[r2SCAN+DMFT at 600 K with a fixed double counting] NiPd5 (space group P4/mmm), double counting: fixed, kelvin: 600: proportion of states on the magnetic ions at the poorer edge of the DMFT band gap, defined as 0 if the gap is absent or set by a broad band = 0.00 %